DFT results

Crystal; Space group; System; Functional; Remark; Result
RbCON4H; P-1; -; DFT (r2SCAN); -; "frequency of the strongest IR mode 2852 cm^-1; integrated molar absorption coefficient of the strongest IR band 3631 km/mol; IR intensity summed over all modes 5590 km/mol; highest LO frequency of the IR-active modes 2960 cm^-1"
ferrielectric copper indium thiophosphate; -; -; r²SCAN and r²SCAN+rVV10; signs depend on the cell's orientation; "ionic Pockels coefficient r33 5.62 pm/V; ionic Pockels coefficient r31 0.91 pm/V; ionic Pockels coefficient r53 0.41 pm/V; ionic Pockels coefficient r51 0.07 pm/V; ionic Pockels coefficient r42 0.00 pm/V; ionic Pockels coefficient r23 -0.59 pm/V"
Ba2CoTeO6; Fm-3m; at 300 kelvin; r²SCAN+U; -; "wavenumber below which vibrational modes carry 50% of the heat current 73 cm^-1; wavenumber below which vibrational modes carry 90% of the heat current 214 cm^-1"
Ca2PO3N; Pnma; electrons; r²SCAN with spin–orbit coupling; -; "peak thermoelectric power factor per relaxation time at 300 K 9.3 ×10¹⁰ W/(m K² s); peak thermoelectric power factor per relaxation time at 600 K 22 ×10¹⁰ W/(m K² s); peak thermoelectric power factor per relaxation time at 900 K 33 ×10¹⁰ W/(m K² s)"
Gd5Lu3O12; I2_12_12_1; -; r²SCAN and HSE06; signs depend on the cell's orientation; "d14 0.1 pC/N; d25 0.2 pC/N; d36 0.5 pC/N"
SrPdTeO6; P312; at 600 kelvin; DFT (r2SCAN); -; "lattice contribution to the thermal conductivity along a within one grain of size 100 nm 4.8 W/mK; κ_L along b in a single 100 nm grain 4.8 W/mK; phonon thermal conductivity in the c direction inside one 100 nm grain 1.8 W/mK"
double perovskite Ba2CaTeO6; -; -; DFT (r2SCAN); -; "optical permittivity ε_opt 3.68; ionic permittivity 13.4; optical index n 1.92; linear birefringence 0.000; reflectance in the transparent region below the gap 0.099; electronic part of the polarisability (α_el) 16.8 Å³ per formula unit"
Mn2O3F; Amm2; at 300 kelvin; r²SCAN+U; -; "cubic-to-harmonic force ratio in percent at classical thermal displacements 15; Γ_4ph as a percentage of Γ_total for heat-carrying phonons 8; percent of lattice heat conduction due to interband phonon tunneling 1"